First-principles data

GGA-PBE run on Pb2BiPS6 (C2/m) finished: density = 5.934 g/cm³, mean distance to the nearest neighbour = 2.472 Å, lattice constant a = 11.49 Å, lattice constant b = 6.842 Å, lattice constant c = 7.076 Å, β of the conventional cell = 121.5 °
HSEsol run on Ga4PN3 (P-43m) finished: theoretical band gap = 0.65 eV
DFT-LDA run on lanthanum dialuminide (LaAl2) (P6/mmm) finished: energy of formation = -0.45 eV per atom [experiment: LaAl2 (Fd-3m): formation enthalpy = -36 kcal/mol, or -0.52 eV/atom (298 K)]
GGA-PBEsol run on CoNiSi4 (P4/mmm) finished: lattice constant a = 3.768 Å, lattice constant c = 5.341 Å, density = 5.036 g/cm³, mean distance to the nearest neighbour = 2.301 Å
HSE06@PBE run on GeSi5 (I-4m2) finished: theoretical smallest direct gap = 1.189 eV
GGA-PBEsol run on Ta3NiSi4 (Pm) finished: mean distance from the Ni site to its 3 nearest neighbours = 2.246 Å
HSE03 run on HfZrSn2S8 (C2/m) finished: theoretical band gap = 0.98 eV
r²SCAN+D3(BJ) run on YPaO4 (I41/amd) finished: mean electron mass = 2.07 electron masses
PBE+D3(BJ) run on SnGeSeTe, sheet, -1.6% uniaxial strain in its plane, at right angles to a shortest lattice vector (remark: doubtful) finished: electron affinity = 3.46 eV
GGA-PBEsol run on TiVGe2Si2 (F222), shear strain of +1.12% between the [001] and [100] directions finished: mean distance to the nearest neighbour = 2.535 Å, shortest distance from Si to its first shell of neighbours = 2.526 Å, longest distance from Si to its first shell of neighbours = 2.765 Å
SCAN run on SrCo2As2 (I4/mmm) finished: theoretical band gap = 0.00 eV
r²SCAN run on Cd2Sn2GeO8 (C2/m) (remark: doubtful) finished: hole mass (harmonic mean over directions) = 1.834 m_e